TM predicts that TaRu (P4/mmm) (-1% biaxial strain in the (100) plane) has a density of states within about 0.2 eV of the Fermi level of 0.982 states/eV per atom, a mean Fermi velocity of 4.806 10⁵ m/s, an energy relative to the unstrained cell of 4.016 meV/atom and a mean in-plane stress, positive in tension of -3.911 GPa.
BEEF-vdW predicts that YHf2Al4 (I4/mmm, no. 139) (biaxially strained by -1.6% in the (001) plane) (remark: doubtful: the average over energy may be far from the value at the Fermi level itself, and can even change the other way) has a density of states within about 0.2 eV of the Fermi level of 0.773 states/eV per atom.
LDA (VWN) predicts that yuanjiangite (AuSn) (+2% biaxial (0001) strain at constant perpendicular cell length) has a density of states within about 0.2 eV of the Fermi level of 0.341 states/eV per atom and a mean Fermi velocity of 11.32 10⁵ m/s.
DFT-r2SCAN gives YbCu2 (Fd-3m) (on the lattice of YbPt2) (remark: doubtful: two programs disagree under PBEsol) a density of states within about 0.2 eV of the Fermi level of 0.659 states/eV per atom.
DFT-r2SCAN predicts that ScZr4TiPb4 (P4/m) has a density of states within about 0.2 eV of the Fermi level of 0.878 states/eV per atom, a shear modulus (Hill average) of 51.46 GPa, a Young's modulus (Hill average) of 131.3 GPa, an elastic constant C11 of 156.8 GPa, an elastic constant C12 of 68.83 GPa and an elastic constant C13 of 70.51 GPa.
r²SCAN-L predicts that NbPd2 (Immm, no. 71) has a density of states within about 0.2 eV of the Fermi level of 0.624 states/eV per atom and a mean Fermi velocity of 5.398 10⁵ m/s.
DFT-PBEsol predicts that Pd4In (Imma) (on the lattice of Au4In) has a density of states within about 0.2 eV of the Fermi level of 0.916 states/eV per atom.
DFT-HSE06 predicts that Ni3N (P6322) has a density of states within about 0.2 eV of the Fermi level of 0.287 states/eV per atom.
DFT-HSE06 predicts that BaCdAu2As2 (P-3m1, no. 164) has a density of states within about 0.2 eV of the Fermi level of 0.121 states/eV per atom.
vdW-DF2 gives HfTaSe3Te (P3m1, no. 156) a density of states within about 0.2 eV of the Fermi level of 0.530 states/eV per atom.
r²SCAN+rVV10 predicts that Ni2AuAgIn4 (P2/m) has a density of states within about 0.2 eV of the Fermi level of 0.390 states/eV per atom.
OFR2 gives Hf4FeCu3 (Pmmm, no. 47) (remark: doubtful: a missing or small moment may come from starting with too little spin, or none) a density of states within about 0.2 eV of the Fermi level of 0.951 states/eV per atom.
DFT-PBEsol gives RhAg3Cu4 (P2/m, no. 10) (biaxially strained by +2.4% in the (001) plane) a density of states within about 0.2 eV of the Fermi level of 0.507 states/eV per atom, an energy relative to the unstrained cell of 12.58 meV/atom and a mean in-plane stress, positive in tension of 5.627 GPa.
MS2 predicts that TiGe (Cmmm, no. 65) has a density of states within about 0.2 eV of the Fermi level of 0.473 states/eV per atom and a mean Fermi velocity of 4.063 10⁵ m/s.
r²SCAN+rVV10 predicts that TaRe2S2Se4 (P3m1, no. 156) has a density of states within about 0.2 eV of the Fermi level of 0.830 states/eV per atom.
DFT-r2SCAN predicts that Pd2AsTe (P-6m2) has a density of states within about 0.2 eV of the Fermi level of 0.523 states/eV per atom, a mean Fermi velocity of 5.969 10⁵ m/s, a shear modulus (Hill average) of 21.57 GPa, a Young's modulus (Hill average) of 60.96 GPa, an elastic constant C11 of 148.5 GPa and an elastic constant C12 of 112.0 GPa.
MGGAC gives RuGa2Al6 (P-62m, no. 189) a density of states within about 0.2 eV of the Fermi level of 0.217 states/eV per atom.
DFT-r2SCAN predicts that TiPt4Cu (F-43m, no. 216) (lattice fixed to that of TiCo4Cu) has a density of states within about 0.2 eV of the Fermi level of 0.493 states/eV per atom, a shear modulus (Hill average) of 231.8 GPa, a Young's modulus (Hill average) of 631.8 GPa, an elastic constant C11 of 986.2 GPa, an elastic constant C12 of 659.9 GPa and an elastic constant C44 of 293.2 GPa.
rMS-RPBEl gives SrCaIrGaO6 (Cm, no. 8) (+2% [001] uniaxial strain) a density of states within about 0.2 eV of the Fermi level of 0.398 states/eV per atom, a spin polarisation near the Fermi level of -78.15 % and a largest spin moment on one atom of 1.066 μB.
DFT-HSE06 predicts that InBN2 (P-6m2, no. 187) (lattice fixed to that of GaBN2) has a density of states within about 0.2 eV of the Fermi level of 0.110 states/eV per atom.
DFT-PBEsol predicts that Fe5Co2Ni (Cmm2, no. 35) (+1% [100] uniaxial strain) has a density of states within about 0.2 eV of the Fermi level of 1.158 states/eV per atom, a spin polarisation near the Fermi level of -33.66 %, a largest spin moment on one atom of 2.395 μB, an energy relative to the unstrained cell of 0.287 meV/atom and a uniaxial stress, positive in tension of 0.800 GPa.
DFT-PBEsol gives NbPdAg (I4mm, no. 107) (remark: doubtful: the average over energy may be far from the value at the Fermi level itself, and can even change the other way) a density of states within about 0.2 eV of the Fermi level of 0.569 states/eV per atom.
rev-vdW-DF2 predicts that NbWMoSe6 (Cm, no. 8) has a density of states within about 0.2 eV of the Fermi level of 0.420 states/eV per atom.
DFT-HSE06 gives CsHfI3 (P63/mmc, no. 194) a density of states within about 0.2 eV of the Fermi level of 0.453 states/eV per atom.